{"compound": "amorphous GaZnO_x (Ga/Zn = 2/1)", "system": "O atom (bonded to 2 Ga and 1 Zn at 1.83 to 2.02 Å), pristine structure from quench run 7", "method": "HSE06 on r2SCAN geometries", "remark": "such values missed their lab check; a learned potential made the glass", "¹⁷O quadrupolar coupling constant C_Q [MHz]": 5.17}
{"compound": "amorphous In-Ga-Zn-O (In:Ga:Zn = 1:3:6)", "system": "O atom (of a hydroxyl; neighbours Ga at 1.96 Å (which has 5 O), Zn at 2.11 Å (5 O); H at 0.981 Å; 0.98 Å from the defect) at interstitial H (charge -1; as a hydroxyl; nearest metals Ga at 2.5 Å, Zn at 2.7 Å, Ga at 2.8 Å, Zn at 2.9 Å and In at 2.9 Å)", "method": "HSE06 on r2SCAN geometries", "remark": "such values missed their lab check; a learned potential made the glass; metals trap two of the electrons, and in HSE06 such forms are almost never as stable as charge +1; includes a lasting rearrangement of the glass", "¹⁷O quadrupolar coupling constant C_Q [MHz]": -4.94, "EFG asymmetry parameter η": 0.66}
{"compound": "amorphous GaZnO_x (Ga/Zn = 1/1)", "system": "O atom (bonded to 2 Ga and 1 Zn at 1.87 to 2.02 Å), pristine structure from quench run 6", "method": "r2SCAN", "remark": "such values missed their lab check; a learned potential made the glass", "¹⁷O quadrupolar coupling constant C_Q [MHz]": 5.58, "EFG asymmetry parameter η": 0.36}
{"compound": "amorphous GaZnO_x (Ga/Zn = 5/1)", "system": "O atom (bonded to 2 Ga and 1 Zn; 2.65 Å from the defect) at an O vacancy holding two H (charge +2; as one H on metal and a hydroxyl; the missing O was bonded to 2 Ga and 1 Zn; nearest metals Ga at 1.8 Å, Ga at 2.1 Å, Zn at 2.5 Å, Ga at 2.9 Å and Ga at 3.1 Å)", "method": "LAK on r2SCAN geometries", "remark": "such values missed their lab check; a learned potential made the glass", "¹⁷O quadrupolar coupling constant C_Q [MHz]": 4.50}
{"compound": "amorphous In-Ga-Zn-O (In:Ga:Zn = 2:3:1)", "system": "O atom (bonded to 2 In and 2 Ga; 3.58 Å from the defect) at an O vacancy (charge +2; the missing O was bonded to 2 In and 2 Ga; nearest metals Ga at 2.1 Å, In at 2.3 Å, Ga at 2.4 Å, In at 2.7 Å and Ga at 3.3 Å)", "method": "r2SCAN", "remark": "such values missed their lab check; a learned potential made the glass", "¹⁷O quadrupolar coupling constant C_Q [MHz]": 1.87, "EFG asymmetry parameter η": 0.55}
{"compound": "amorphous GaZnO_x (Ga/Zn = 1/2)", "system": "O atom (bonded to 4 Zn; 3.18 Å from the defect) at interstitial H (charge -1; as H on metal; nearest metals Ga at 1.7 Å, Zn at 1.7 Å, Ga at 2.6 Å, Zn at 2.9 Å and Zn at 3.3 Å)", "method": "LAK on r2SCAN geometries", "remark": "such values missed their lab check; a learned potential made the glass; usually not the lowest form at this charge", "¹⁷O quadrupolar coupling constant C_Q [MHz]": -1.30}
{"compound": "amorphous In-Ga-Zn-O (In:Ga:Zn = 2:1:2)", "system": "O atom (bonded to 2 In and 1 Ga; 3.32 Å from the defect) at an O vacancy holding one H (charge +1; as H on metal; the missing O was bonded to 2 Ga and 1 Zn; nearest metals Ga at 1.7 Å, Zn at 2.1 Å, Ga at 2.8 Å, Zn at 2.9 Å and In at 3.4 Å)", "method": "LAK on r2SCAN geometries", "remark": "such values missed their lab check; a learned potential made the glass; includes a lasting rearrangement of the glass", "¹⁷O quadrupolar coupling constant C_Q [MHz]": 6.15}
{"compound": "amorphous In-Ga oxide (In:Ga = 1:2)", "system": "O atom (bonded to 1 In and 2 Ga at 1.87 to 2.14 Å), defect-free, quenched sample 8", "method": "r2SCAN", "remark": "such values missed their lab check; a learned potential made the glass", "¹⁷O quadrupolar coupling constant C_Q [MHz]": 2.87, "EFG asymmetry parameter η": 0.75}
{"compound": "amorphous InGaO_x (In/Ga = 2/1)", "system": "O atom (bonded to 1 In and 2 Ga; 3.55 Å from the defect) at interstitial H (charge -1; as a hydroxyl; nearest metals Ga at 2.4 Å, In at 2.5 Å, In at 2.6 Å, In at 2.6 Å and In at 2.9 Å)", "method": "HSE06 on r2SCAN geometries", "remark": "such values missed their lab check; a learned potential made the glass; it may ionize in a larger cell; metals trap two of the electrons, and in HSE06 such forms are almost never as stable as charge +1", "¹⁷O quadrupolar coupling constant C_Q [MHz]": 4.81}
{"compound": "amorphous InGaO_x (In/Ga = 3/1)", "system": "O atom (bonded to 4 In at 2.07 to 2.25 Å), pristine structure from quench run 6", "method": "HSE06 on r2SCAN geometries", "remark": "such values missed their lab check; a learned potential made the glass", "¹⁷O quadrupolar coupling constant C_Q [MHz]": 2.95}
{"compound": "amorphous In-Ga-Zn oxide (In:Ga:Zn = 2:1:3)", "system": "O atom (bonded to 1 Ga and 3 Zn at 1.86 to 2.09 Å), defect-free, quenched sample 4", "method": "HSE06 on r2SCAN geometries", "remark": "such values missed their lab check; a learned potential made the glass", "¹⁷O quadrupolar coupling constant C_Q [MHz]": -2.05}
{"compound": "amorphous InZnO_x (In/Zn = 2/1)", "system": "O atom (bonded to 3 In and 1 Zn at 1.98 to 2.11 Å), pristine structure from quench run 7", "method": "HSE06 on r2SCAN geometries", "remark": "such values missed their lab check; a learned potential made the glass", "¹⁷O quadrupolar coupling constant C_Q [MHz]": 1.86}
{"compound": "amorphous In-Ga-Zn-O (In:Ga:Zn = 1:1:4)", "system": "O atom (bonded to 2 Ga and 2 Zn; 3.85 Å from the defect) at interstitial H (charge -1; as a hydroxyl; nearest metals Zn at 2.3 Å, Zn at 2.5 Å, Zn at 2.5 Å, Zn at 2.6 Å and Ga at 2.9 Å)", "method": "HSE06 on r2SCAN geometries", "remark": "such values missed their lab check; a learned potential made the glass; it may ionize in a larger cell; metals trap two of the electrons, and in HSE06 such forms are almost never as stable as charge +1; includes a lasting rearrangement of the glass; the sign means little, as η is near 1", "¹⁷O quadrupolar coupling constant C_Q [MHz]": 2.33}
{"compound": "Ga2O3 (amorphous)", "system": "O atom (bonded to 3 Ga; 2.88 Å from the defect) at an O vacancy (charge +2; the missing O was bonded to 3 Ga; nearest metals Ga at 1.9 Å, Ga at 1.9 Å, Ga at 2.0 Å, Ga at 3.1 Å and Ga at 3.2 Å)", "method": "r2SCAN", "remark": "such values missed their lab check; a learned potential made the glass", "¹⁷O quadrupolar coupling constant C_Q [MHz]": 5.63, "EFG asymmetry parameter η": 0.33}
{"compound": "amorphous InGaZnO4", "system": "O atom (bonded to 1 In, 1 Ga and 1 Zn; to 1 In, 1 Ga and 2 Zn without the defect; 3.39 Å from the defect) at an O vacancy (charge +2; the missing O was bonded to 4 Zn; nearest metals Zn at 2.3 Å, Zn at 2.4 Å, Zn at 2.4 Å, Zn at 3.3 Å and Zn at 3.4 Å)", "method": "LAK on r2SCAN geometries", "remark": "such values missed their lab check; a learned potential made the glass", "¹⁷O quadrupolar coupling constant C_Q [MHz]": -2.94}
{"compound": "amorphous In-Ga-Zn-O (In:Ga:Zn = 4:1:1)", "system": "O atom (bonded to 2 In and 1 Ga; 2.60 Å from the defect) at an O vacancy holding two H (charge +2; as one H on metal and a hydroxyl; the missing O was bonded to 3 In and 1 Zn; nearest metals In at 2.1 Å, In at 2.3 Å, Zn at 2.3 Å, In at 2.6 Å and Ga at 3.3 Å)", "method": "r2SCAN", "remark": "such values missed their lab check; a learned potential made the glass", "¹⁷O quadrupolar coupling constant C_Q [MHz]": 3.41, "EFG asymmetry parameter η": 0.48}